Calculated properties

Compound	Space group	Case	Method	Computed band-gap energy [eV]
SbAlPAs	R3m	-	hybrid DFT (HSE06)	0.00
SnHf2S4Se2	P3m1	under biaxial strain of +1.5% in the (0001) plane, other dimensions fixed	r2SCANh	1.53